First-principles data

Formula; Symmetry; Case; Method; Remark; Substitutional energy [eV]
D019 MoIr3; -; Y_{Ir} defect, 1 in 18; vdW-DF3-opt1; doubtful: it includes the strain energy of another functional's geometry; 1.5
Ba5Ga5Sn; P-6m2; Al_{Sn} defect, 1 in 4; PET-OMAD-S (machine-learned potential); -; 1.7
CuSbF6; P-31c; Ni_{Cu} defect, 1 in 6; r2SCAN meta-GGA; -; -0.5
6R-CaSi2; R-3m; Sc_{Ca} defect, 1 in 8; optB88-vdW; doubtful: it includes the strain energy of another functional's geometry; 0.5
V5S8; C2/m; Br_{S} defect (site 2 of 3), 1 in 16; vdW-DF2; doubtful: it includes the strain energy of another functional's geometry; 0.2
K2MnCl4Br2; I4/mmm; Re_{Mn} defect, 1 in 4; optB88-vdW; doubtful: it includes the strain energy of another functional's geometry; 1.5
Ag3Al5; P-4m2; Cd_{Ag} defect (next to 4 Ag and 8 Al), 1 in 12; r²SCAN+SOC; -; 0.4
La2AsSe; P4/mmm; P_{Se} defect, 1 in 8; PET-OMat-S (machine-learned potential); -; 0.6
Ti2Mo3Si4; P21/c; Bi substituting for Si (next to 4 Mo, 1 Si and 4 Ti), 1 in 16; r²SCAN+SOC; doubtful: it includes the strain energy of another functional's geometry; 3.5
CsRbAg2HfSe4; P2; Sc_{Hf} defect, 1 in 4; PET-OMat-S+D3(BJ) (machine-learned potential); -; 0.1
Zr2TiVN4; R3m; Ni_{V} defect, 1 in 4; r²SCAN+rVV10; doubtful: it includes the strain energy of another functional's geometry; 3.0
BaGe2As2; P4_2mc; Se_{As} defect, 1 in 16; DFT (PBEsol); -; -0.5